We ran r2SCAN+rVV10 on a surface F atom (bonded to Si, and to Al of the adsorbate; level with the adsorbate-free surface's top heavy atom) beside intact adsorbed AlEt3 on Si(100)-(2×1):F with F–Si–Si–F dimers (adsorbate coverage of 0.85 per nm²) (remark: at best metastable, as a reacted form is lower) and found that its F–Si bond length is 1.65 Å and its distance from surface F to the bonded Al atom of the adsorbate is 2.12 Å.